Computed values

At the r2SCAN with semicore states level, a Ga atom (bonded to 5 O at 1.92 to 2.13 Å) in amorphous In-Ga-O with In:Ga = 2:1 (defect-free, quenched sample 7) (remark: such values missed their lab check; a learned potential made the glass) shows a C_Q(⁷¹Ga) of 23.9 MHz.
According to ωB97X-D3(BJ), the transition state of the gas-phase abstraction Si(CH3)3(N(CH3)2) + NH2 → Si(CH2)(CH3)2(N(CH3)2) + NH3 (doublet path) has a magnitude of ν_imag of 1772 cm^-1, a Hirshfeld fragment charge (first reactant) of 0.06 e and a spin density summed over the first reactant's atoms of 0.47.
At the r2SCAN level, a Ga atom (with a share of the trapped electrons; neighbours O at 1.86, 1.90 and 1.93 Å; nearest metal In at 2.69 Å; 4.2 Å from the defect) at an O vacancy holding one H (charge -1; as H on metal; the missing O was bonded to 1 In, 1 Ga and 2 Zn; nearest metals Zn at 1.8 Å, Zn at 1.9 Å, Ga at 2.1 Å, In at 2.4 Å and In at 3.4 Å) in amorphous InGaZnO_x (In/Ga/Zn molar ratio 2/3/1) (remark: not checked against measurements; a learned potential made the glass; metals trap two of the electrons, and in HSE06 such forms are almost never as stable as charge +1; without the cell's charged background, about 0.2 eV higher per unit of positive charge; with the core hole its sign may differ) shows an initial-state gallium 1s core-electron binding energy minus its mean value in the film without defects of -0.07 eV and a Ga 1s binding energy shift in the initial-state approximation, relative to the same atom without the defect of -0.44 eV.
According to TASK, interstitial-type Cu defect near the boundary of non-crystalline SiO2 on non-crystalline InGaZnO4 (0.2 Å into the amorphous InGaZnO4 from interface 2, bonded to 4 O at charge +3, bonded to 2 O at charge +1) (remark: one site in one model; not converged with the cell's size) has an effective Hubbard correlation energy U of the defect at charge +2 of 1.65 eV.
According to HSE06 at r2SCAN's lattice, Be_Al in corundum (aluminum(III) oxide) (charge -1, C3 symmetry, atom: the defect's Be, with 3 O as neighbours) has an Einstein frequency along the stiffest axis (all other atoms fixed) of 715 cm^-1.
According to PBEsol ΔSCF on r2SCAN+rVV10 geometries, a C atom (in C2H5O; bonded to 2 H, O and C) of reacted EtOH (split into C2H5O (on Zr) and H (on O)) on pristine monoclinic ZrO2(001) (coverage 0.93 per nm²) (remark: its lab check passed, but had no case like this; the surface is metastable, as it has a lower form; other products may be lower) has a C 1s binding energy (referenced to the vacuum level of the adsorbate-free surface, calibrated to one measured line) of 291.64 eV.
According to r2SCAN+rVV10//rev-vdW-DF2, solid Hf(C6H10NO2)2(OtBu)2 (C6H10NO2 has SMILES CC([O-])=CC(=O)N(C)C) (molecular crystal, space group C2/c, 2 formula units per primitive cell, hypothetical packing copied from the Ti analogue) (remark: the same calculation in rev-vdW-DF2 missed its lab check on differences between like compounds; melting and decomposition are ignored; a very soft mode may overstate the entropy and pressure) has a log10 vapour pressure (Pa) at 25 °C of -6.4, a log10 vapour pressure (Pa) at 75 °C of -2.3, a log10 vapour pressure (Pa) at 125 °C of 0.7, a log10 vapour pressure (Pa) at 175 °C of 3.0 and a subl. temp. (VP = 1 mmHg) of 428 K.
At the rev-vdW-DF2 level, the reaction CHCCHC* → CCHC* + CH* on Ir(111) precovered with 5.8 O per nm² (1.03 nm² cell) (remark: the barrier may be too high, as the path starts above the reactants' lowest state; the layer rearranges into a higher form than its reference, and a lower one may exist) shows a r‡(C–C), breaking bond of 2.30 Å, a ν‡ (magnitude of the imaginary frequency, fixed slab) of 211 cm^-1, a q_Bader(ads) at the TS of -0.76 e and a ZPE correction to the forward barrier of -0.06 eV.
According to transition-state theory with Eckart tunneling on PW6B95-D3(BJ)//ωB97X-D3(BJ), the protonolysis reaction SiH3N(CH3)2(g) + H2O2(g) → SiH3OOH(g) + HN(CH3)2(g) (remark: the same calculation in ωB97M-V missed its lab check on rates) has a log10 of the high-pressure-limit rate constant (cm³ molecule⁻¹ s⁻¹) at 100 °C of -21.0, a log10 of the high-pressure-limit rate constant (cm³ molecule⁻¹ s⁻¹) at 200 °C of -19.7, a log10 of the high-pressure-limit rate constant (cm³ molecule⁻¹ s⁻¹) at 300 °C of -18.7 and a log10 of the high-pressure-limit rate constant (cm³ molecule⁻¹ s⁻¹) at 400 °C of -18.0.
According to PW6B95-D3(BJ)//ωB97X-D3(BJ), the reaction of Co(tmeda)Cl2 with O in the gas phase to form Co(CH3N(CH2)CH2CH2N(CH3)CH3)Cl2 + OH (tmeda: tetramethylethylenediamine) (remark: the same calculation in ωB97M-V missed its lab check on activation energies; spin-contaminated; a far lower saddle may exist) has an enthalpy of activation at 298 K (doublet pathway, from separated reactants) of -58.1 kJ/mol.
According to DD-PBE0 on HSE06 geometries, Ru on Ge's site in diamond-cubic Ge [Fd-3m] (at the measured lattice, charge -1, spin 1/2, about C3v symmetry, nucleus: Ge with 4 Ge at 2.44 to 2.45 Å, 10.16 Å from the atom with the most spin, mean of 3 alike) (remark: sensitive to the k-mesh) has a local spin population from Voronoi analysis of 0.009 electrons.
At the r2SCAN+rVV10//rev-vdW-DF2 level, Si2Cl6 on NiSi(111), Ni/Si-terminated, precovered with EtCp at 1.9 nm⁻² (1.54 nm² cell) (remark: the same calculation in rev-vdW-DF2 missed its lab check on clean surfaces) shows an adsorption energy ΔE_ads (exothermic negative) of -0.62 eV.
At the r2SCAN+rVV10 level, the etch step Cl(g) → Cl (on its neighbour Si), with none of the surface's bonds parted (the first reaction of Cl• near the Si-Si back bond of (*Ge)(*GeCl)(*Si)SiCl) on Si0.5Ge0.5(100)-(2×1) with its dimer atoms each bearing one Cl (1.22 nm² cell) (remark: not checked against measurements; one random arrangement of the alloy; without the halogen atom's spin-orbit coupling) shows an initial-state adsorption energy E_ads (negative values indicate binding) of -0.31 eV.
At the LAK with a full core hole on r2SCAN geometries level, an O atom (neighbours Zn at 2.12 Å (which has 4 O), In at 2.12 Å (6 O), In at 2.19 Å (6 O), In at 2.30 Å (6 O)) in amorphous In-Zn-O with In:Zn = 2:1 (defect-free, quenched sample 6, 1 eV broadening, energy scale calibrated to ZnO's measured peak) (remark: not checked against measurements; a learned potential made the glass) shows a peak absorption cross section at the oxygen K edge (1st peak out of 3) of 1.18 Mb, a σ_abs at O K-edge peak 2 of 3 of 0.78 Mb and an oxygen K-edge X-ray absorption cross section at peak 3 of 3 of 0.52 Mb.
At the HISS level, an O vacancy with added H and F near the interface of orthorhombic Hf0.5Zr0.5O2(100) on amorphous SiO2 (0.7 Å into the orthorhombic Hf0.5Zr0.5O2 from interface 1) (remark: one site in one model; a lower state of another sort isn't counted; not checked against measurements) shows a passivation reaction energy (negative if exothermic) exchanging atoms with H2 molecules and F2 molecules (Fermi level at mid-gap of orthorhombic Hf0.5Zr0.5O2) of -5.46 eV and a passivation reaction energy (negative if exothermic) from HF (Fermi level at mid-gap of orthorhombic Hf0.5Zr0.5O2) of -2.42 eV.
At the PBEsol ΔSCF on r2SCAN+rVV10 geometries level, a surface Cu atom (bonded to 9 Cu, and to Mo of the adsorbate; 0.2 Å below the adsorbate-free surface's top heavy atom) beside the adsorbed product of the step MoF6 → MoF5* + F* on clean Cu(111) (coverage 1.14 per nm²) (remark: its lab check passed, but had no case like this; may be in another magnetic state; the product may have lower forms) shows a Cu 2p3/2 core-level binding energy relative to EF (calibrated against one experimental peak) of 932.73 eV and a ΔBE(Cu 2p3/2) vs. the substrate peak of -0.08 eV.
According to BEEF-vdW on rev-vdW-DF2 geometries, an ordered monolayer of the thiol C4H10S (R-SH → RS* + ½ H2, R = butyl) on clean Pd(111) (3.81 molecules per nm², 1 per cell) (remark: not checked against measurements; r2SCAN+rVV10's magnetism here may be an artefact) has a grafting energy per molecule from the vapour onto the ungrafted surface (favourable when negative) of -1.32 eV and a work function of the bare surface of 5.48 eV.
According to LAK on r2SCAN geometries, an O atom (bonded to 2 In and 2 Ga at 1.86 to 2.62 Å) in amorphous In-Ga oxide (In:Ga = 1:2) (defect-free, quenched sample 3) (remark: such values missed their lab check; a learned potential made the glass) has a ¹⁷O quadrupole coupling C_Q (eQV_zz/h) of -2.56 MHz.
According to G0W0@ωB97X-D3(BJ)//ωB97X-D3(BJ), gaseous Pt(MeCp)Me2(NH2) (name: amidodimethyl(methylcyclopentadienyl)platinum) (remark: not checked against measurements) has an electron binding energy of occupied level 25, numbered downward from the highest with degenerate levels taken together of 27.4 eV.
At the r2SCAN-D4//ωB97X-D3(BJ) level, the gas-phase protolysis Rh(Me-amd)(CO)2 + CH3SH → Rh(CH3S)(CO)2 + HMe-amd (HMe-amd: N,N'-dimethylacetamidine, Me-amd: N,N'-dimethylacetamidinate) (remark: the same calculation in ωB97M-V missed its lab check on transition metals' reaction enthalpies) shows a ΔHr(T = 298 K) of 53.3 kJ/mol.
At the r2SCAN+rVV10 level, the band of the Mo-O stretch of O bonded to Mo and Ti (mixed with the symmetric Mo-O stretch of O bonded to Mo and two Ti; one mode per cell) at the reacting site after the step MoO2Cl2 → MoO2Cl* + Cl* on clean TiO2(110) (rutile) (1.1 nm² cell) (remark: not checked against measurements; the product may have lower forms) shows a surface-normal component of the infrared intensity per cell of 64 km/mol.
According to PBEsol, the band of the umbrella of CH3 bonded to C (2 modes per cell) at the reacting site after the step O-H* + AlEt3 → O-AlEt2* + C2H6 on hydroxylated monoclinic HfO2(-111), with 2.3 terminal OH and 2.3 bridging OH per nm² (1.3 nm² cell) (remark: not checked against measurements; the product may have lower forms; rough, from few k-points) has an in-plane IR intensity per cell (x + y) of 2.0 km/mol.
According to LC-ωPBE-D3(BJ)/SMD//B3LYP-D4, HF2⁻-induced splitting of the Mo–N bond in the oxidized molybdenum nitride surface model MoO2(OH)-NHMoO2OH under aqueous conditions (3 further explicit waters, etchant at 1 mol/L, a path on which the metal first binds the new group) (remark: this method missed its lab check; the change with temperature is unreliable; another path, with a much lower barrier, may be taken instead; the metal has fewer neighbors than in many solids, so may react far more easily than its film; the metal may hold too few waters; ωB97M-V's barriers on metals are below measured ones; forms with a further bridge, which can be much lower, were left out) has a base-10 logarithm of the per-bond Eyring rate in s⁻¹ at 80 °C and an etchant concentration of 1 mol L⁻¹ of 9.1.
At the DD-RSH-CAM level, W on Ga's site in GaAl3P4 [P-43m] (an ordered alloy) shows a photoluminescence linewidth at 300 K for recombination of a valence-band hole with the defect in charge state 0 of 0.26 eV.